DFT results

When cyclo[CCCH2CH2CHCHCH2CH] adsorbed on Ru(0001) is calculated with rev-vdW-DF2 (remark: this method missed its lab check), the formation energy (against CH4(g) and H2(g)) is 6.36 eV.